First-principles data

## trigonal Co2AlSi2 in P-3m1, Ge(Co) center, 1-in-12 replacement
SevenNet-0 (machine-learned potential) results
substitution energy: 2.57 eV

## cubic KNa2P in Fm-3m
r2SCAN meta-GGA results
cell volume per atom: 23.0 Å3/atom

## Zr2AuC in Cmcm, (001) surface, 7.0 Å film
DFT (PBEsol) results
surface energy σ: 1.82 J/m^2

## tetragonal CsKS in P4/nmm, (100) face, slab thickness = 7.6 Å
DFT-LDA results
remark: doubtful: it includes the strain energy of another functional's geometry
surface energy σ: 0.32 J/m^2

## monoclinic ordered MgSe0.5Te0.5 in Cm, As(Se) center (site 2 of 2), 1-in-12 replacement
DFT-LDA results
remark: doubtful: it includes the strain energy of another functional's geometry
substitution energy: 2.89 eV

## cubic NbRhSb in F-43m, (110) face, slab thickness = 4.3 Å
HSE06 hybrid DFT results
magnetic moment per atom: 0.33 μB/atom

## tetragonal Pb2TiNbO6 in P4/mmm, Ru(Ti) center, 1-in-4 replacement
HSE12s results
DOS within ~0.4 eV of E_F: 0.131 states/eV per atom

## CaZrMn4Si4 in P4/mmm, Ta substituting for Zr, 1 in 4
r2SCAN+rVV10 results
substitution energy: 1.76 eV

## orthorhombic Zr2AuB2 in Cmmm, (110) face, slab thickness = 9.1 Å
r2SCAN meta-GGA results
mean NN distance: 2.221 angstrom
geometric slab thickness excluding atomic radii: 8.255 angstrom
shortest interatomic distance: 1.677 angstrom

## Pd2In in Pnma, Ni substituting for Pd (site 1 of 2), 1 in 16
r2SCAN meta-GGA results
substitution energy: 0.99 eV

## triclinic Ba2LaRuO6 in P-1
r2SCAN meta-GGA results
remark: not the ground state
lattice parameter a: 6.024 angstrom
lattice parameter b: 6.026 angstrom
c-axis lattice parameter: 6.059 angstrom

## tetragonal TaMnPt2 in I4/mmm, (100) face, slab thickness = 7.7 Å
DFT (PBEsol) results
magnetic moment per atom: 0.77 μB/atom

## monoclinic ordered Ge3.5Si3.5C in Cm, H(i)× center, 32-atom supercell, referenced to the pure elements
rSCAN results
remark: doubtful: it includes the strain energy of another functional's geometry
defect formation energy: 0.19 eV

## TaCr2 in Fd-3m, Zr substituting for Cr, 1 in 16
DFT (PBEsol) results
DOS within ~0.4 eV of E_F: 0.954 states/eV per atom

## Cr2AlC in R-3m, Si substituting for Al, 1 in 7
PBEsol+DMFT results
maximum long-time d-shell magnetic moment in the paramagnetic phase: 0.548 μB
largest unscreened (instantaneous) d-shell local moment: 1.969 μB

## monoclinic In4Al2N3P3 in Cm, Vac(In)× center (next to 1 N and 3 P), 36-atom supercell, referenced to the pure elements
r2SCAN meta-GGA results
defect formation energy: 2.59 eV

## Pd2AgGa, (110)-oriented film, thickness ≈ 8 Å
DFT-LDA results
calculated E_g: 0.00 eV

## tetragonal TiIr2Ga in I4/mmm, Ir(Ga)× center, 32-atom supercell, referenced to the pure elements
HSE06 hybrid DFT results
remark: doubtful: it includes the strain energy of another functional's geometry
defect formation energy: 1.65 eV

## zincblende gallium arsenide in F-43m
evGW0@r2SCAN results
calculated largest eigenvalue gap in the neighborhood of the Fermi level: 1.480 eV
calculated E_LUMO − E_HOMO: 1.480 eV
measured: band gap 1.43 eV (zincblende)

## chalcopyrite copper gallium sulfide in I-42d, Al(Cu) center, 1-in-10 replacement
PBEsol+D3(BJ) results
remark: doubtful: it includes the strain energy of another functional's geometry
substitution energy: 1.75 eV

## hexagonal ZrTi6Sb6 in P6/mmm
optB88-vdW results
remark: doubtful: it includes the strain energy of another functional's geometry
formation energy from the elements: -0.49 eV per atom

## tetragonal Y2FeZnC in P4/mmm, Ni(Fe) center, 1-in-6 replacement
r2SCAN meta-GGA results
lattice parameter a: 4.968 angstrom
c-axis lattice parameter: 3.627 angstrom
doped-site bond distance d_avg, averaged over the 2 nearest neighbours: 1.833 angstrom
lattice volume change on a per-atom basis: 0.256 %

## trigonal TaMn3 in P3m1
r2SCAN+rVV10 results
remark: not the ground state; doubtful
DOS within ~0.4 eV of E_F: 0.863 states/eV per atom
degree of spin polarisation around E_F: 16.75 %
maximum local spin moment: 3.630 μB

## orthorhombic YAu in Cmcm, (100) face, slab thickness = 5.5 Å
PET-OMat-S (machine-learned potential) results
surface energy σ: 1.01 J/m^2

## ScTi5Co6 in Immm, neutral Ti vacancy (site 1 of 3), 24-atom cell, from the pure elements
r2SCAN meta-GGA results
defect formation energy: 3.11 eV

## tetragonal aluminum sulfide in I4_1md, Al(S)× center (2-fold site), 40-atom cell, S-rich growth conditions
PET-OMat-S (machine-learned potential) results
defect formation energy: 6.87 eV

## orthorhombic Ti3Nb3Al10 in Cmmm, Ti(Al)× center (next to 8 Al and 4 Nb), 32-site supercell
r2SCAN meta-GGA results
average nearest-neighbor outward relaxation at the defect site: 0.004 angstrom
largest host-atom relaxation distance: 0.054 angstrom

## monoclinic RhNbO4 in P2/c, (001) face, slab thickness = 10.2 Å
vdW-DF-cx results
remark: doubtful: it includes the strain energy of another functional's geometry
surface energy σ: 1.79 J/m^2

## orthorhombic ordered Hg0.25Mg0.5Zn0.25Te in Pmm2
DFT (PBEsol) results
formation energy from the elements: -0.54 eV per atom

## rhombohedral lithium niobate in R3c, Ru(Li) center, 25% Ru substitution
r2SCAN meta-GGA results
lattice parameter a: 5.100 angstrom
c-axis lattice parameter: 14.17 angstrom
doped-site bond distance d_avg, averaged over the 6 nearest neighbours: 2.116 angstrom
lattice volume change on a per-atom basis: 0.781 %

## M'-yttrium tantalate in P2/c, In(Ta) center, 1-in-4 replacement
r2SCAN meta-GGA results
cell spin magnetic moment: 2 μB

## tetragonal BaCuSn in P4/nmm, (100) face, slab thickness = 4.7 Å
DFT-LDA results
remark: doubtful
DOS within ~0.2 eV of E_F: 0.620 states/eV per atom